Simulation summary

According to DFT-r2SCAN, an interstitial S atom in zinc-blende AlAs (space group F-43m) (ground-state configuration along the migration path) (remark: not checked against measurements) has a lowest principal value of the force dipole tensor at defect charge q = 0 (positive when it dilates the crystal) of 3.7 eV, a P2 (q = 0), elastic dipole tensor eigenvalue with P1 ≤ P2 ≤ P3 (positive for expansion) of 7.9 eV and an elastic dipole tensor, max. principal value (q = 0, > 0 for expansion) of 18.1 eV.

At the DFT-r2SCAN level, ZnTe (space group F-43m) (in tension along [110], other stresses relaxed) shows an effective elastic modulus of the slowest sound wave at tensile strain ε = 20% of 3.4 GPa.

According to DFT-HSE06, near-interfacial V_N in an amorphous Al2O3/Si3N4 bilayer, both layers amorphous (within a-Si3N4, 1.8 Å beyond interface 2, first shell of 3 Si) (remark: one site in one model; this method missed its lab check) has an effective U for charge state +2 of -0.82 eV, an effective U for charge state +1 of 2.35 eV and an effective U for charge state 0 of 0.08 eV.

At the r2SCAN+rVV10 level, Si dangling-bond defect backed by Ge, O and Si, one each, near the interface of HfO2/SiO2 on Si0.5Ge0.5(001) strained to Si (0.7 Å into the Si0.5Ge0.5 from interface 1, the upper (001) face of Si0.5Ge0.5 against SiO2, total charge 0, reaction: among the atoms of Si• + H2S, a step that breaks Ge-Si, Hf-S and S-H and forms Si-H and Si-S) (remark: one path at one site in one model; not checked against measurements) shows an energy change of the reaction (products minus reactants) of 0.06 eV.

According to r2SCAN molecular dynamics, a knocked-on silicon atom in SiC (space group P63mc) (4H, one of the inequivalent sites, 4 bonds to C, 192-atom cell, T = 0 K, recoil ~3° off [0001], 3° off the vector to a bonded neighbor, impact parameter b = 0.1 Å for C lying 1.9 Å ahead) has a maximum displacement of the primary knock-on atom after a recoil of 74 eV of 4.74 Å.

According to RPBE//r2SCAN+rVV10, the etch step (*Si)(*SiH)2Si(OH) + H2O2(g) → (*Si)(*SiH)Si(OH)2 + *SiH(OH) (H2O2 breaking the Si-Si chain bond) on H-terminated Si(110) (one H per surface Si atom) (lateral cell size: 1.25 nm²) (remark: not checked against measurements) has an energy of the product state with respect to the non-interacting reactants of -2.97 eV.

At the r2SCAN+rVV10 level, the band of the scissor of SiH2 bonded to N and O (mixed with the C-C stretch of CH3 bonded to C; one mode per cell) at the reacting site before the step O-SiH2(NEt2)* + H2O → O-SiH2(OH)* + HNEt2 (earlier: SiH2(NEt2)2 binds at O-H and loses NEt2 as HNEt2) on a-InGaZnO4 with 6.9 surface OH sites per nm² (slab model with a cell area of 1.2 nm²) (remark: one small patch, and a learned potential made the glass) shows a fraction of the band's vibrational character from the assigned motion of 17 %.

According to r2SCAN+rVV10, the reaction (O)2Ti(NMe2)2* + H2O → (O)2Ti(NMe2)(OH)* + HNMe2 (co-reactant's ligand exchange; following O-H* + Ti(NMe2)4 → O-Ti(NMe2)3* + HNMe2 and then O-H* + O-Ti(NMe2)3* → (O)2Ti(NMe2)2* + HNMe2; the grafted Ti is bonded to two O of the surface) on anatase TiO2(001) with a terminal hydroxyl coverage of 4.7 OH/nm² (1.28 nm² simulation cell) (remark: the starting fragment isn't quite the equation's) has a zero-point energy correction to the transition-state energy relative to the separated reactants of 0.07 eV and a zero-point energy correction to the reaction energy from the separated reactants to the separated products of 0.04 eV.

According to r2SCAN+rVV10, a supported Pd_2 cluster on NH2- and NH-covered β-Si3N4(10-10) (4.5 and 4.5 per nm², respectively) (without surface reaction) (remark: this method missed its lab check) has a heaped or upright form energy, taken relative to the flat-lying form of 0.41 eV.

At the HSE06-D3(BJ)//r2SCAN+rVV10 level, the etch step *Ti + *OH + HF(g) + NH3(g) → *Ti-F + H2O(g) + NH3(g) (HF turning OH into H2O, with NH3 as the proton's relay, with its F going to Ti) on hydroxylated SrO-terminated (001) surface of tetragonal SrTiO3 with 3.3 Sr–Sr bridging OH/nm² and 3.3 lattice OH/nm² (in-plane supercell area: 1.21 nm2) (remark: not checked against measurements; a higher saddle may lie on the way; the saddle covers only a later part of the step; the saddle covers only part of the step; the surface is metastable, as it has a lower form) shows an energy barrier of the back reaction from the adsorbed products of 0.10 eV.

At the RPBE + harmonic transition-state theory on rescaled r2SCAN geometries and vibrations level, migration of the N interstitial in Ti (space group P63/mmc) (along the fastest axis, which lies in the (001) plane, N2 pressure of 1 bar, dilute-solution approximation, ignoring compound phases) (remark: the same calculation in r2SCAN missed its lab check on diffusivities; beyond the dilute limit, so only a formal value) shows a log₁₀ of the permeability Φ (atoms m⁻¹ s⁻¹) at 100 °C of 33.4, a log₁₀ of the permeability Φ (atoms m⁻¹ s⁻¹) at 400 °C of 26.8 and a log₁₀ of the permeability Φ (atoms m⁻¹ s⁻¹) at 800 °C of 23.8.

According to r2SCAN ΔSCF, an O atom (neighbours Ga at 1.86 Å (which has 4 O), Ga at 1.87 Å (4 O), Ga at 1.90 Å (5 O)) in amorphous gallium-zinc oxide (2:1 Ga:Zn) (sample 6, generated by quenching, no defect introduced) (remark: not checked against measurements; a learned potential made the glass) has an O 1s core-level binding energy shift relative to the O average in the defect-free film of 0.72 eV.

At the harmonic transition-state theory on r2SCAN+rVV10//rev-vdW-DF2 level, the reaction MoCp(CO)* → Mo(CO)* + (Cp)* on Mo(111) (remark: the same calculation in rev-vdW-DF2 missed its lab check on barriers; an adsorbate's ring lies on the surface, and has nearly left its metal) shows a log10 kf(200 °C) in s⁻¹ of 5.6, a log10 kf(300 °C) in s⁻¹ of 6.9 and a log10 kf(400 °C) in s⁻¹ of 7.7.

According to HSE06 ΔSCF on r2SCAN+rVV10 geometries, a surface In atom (bonded to 3 P, and to N of the adsorbate; 2.4 Å below the adsorbate-free surface's top heavy atom) beside reacted NF3 (split into N (on In and P), 2 × F (on P) and F (on In)) on bare, unpassivated (110) InP (coverage = 0.68/nm2) (remark: its lab check passed, but had no case like this; its calibration, in a metal, may not carry over; other products may be lower) has an EB(In 3d5/2) (adsorbate-free surface E_vac = 0, calibrated to one experimental line) of 449.41 eV.

At the DFT-HSE06 level, a defect pair of an interstitial H atom and a substitutional P impurity at the Si site in ZrSiO4 (space group I41/amd) (charge -1, spin 1/2, about C1 symmetry, nucleus: O with 1 Si at 1.61 Å and 2 Zr at 2.20 to 2.22 Å, 2.22 Å from the atom with the most spin) (remark: this charge is never the stable one) shows a ¹⁷O A-tensor eigenvalue of smallest magnitude of 2.88 MHz, a ¹⁷O HFC principal value Aii (second largest in magnitude) of 7.16 MHz, a ¹⁷O principal hyperfine coupling constant (largest in magnitude) of 7.55 MHz and a core-polarization contribution to the ¹⁷O isotropic hyperfine coupling constant of 0.33 MHz.

At the DFT-HSE06 level, La on Hf's site in HfSiO4 (space group I41/amd) (charge +1, spin 1, about C1 symmetry, nucleus: O with 1 Si at 1.60 Å, 1 Hf at 2.12 Å and 1 La at 2.44 Å, 2.41 Å from the atom with the most spin) (remark: the defect's images may have set the spin's place) shows a ¹⁷O isotropic hyperfine coupling constant of -2.76 MHz, a ¹⁷O anisotropic hfi parameter (A∥ − a)/2 of -8.18 MHz, a nuclear quadrupole coupling constant of ¹⁷O of 3.61 MHz, an electric field gradient asymmetry parameter of 0.54, an atomic spin population (Voronoi partitioning) of 0.090 electrons and a spin-up minus spin-down s occupation in the atom's PAW sphere of 0.001 electrons.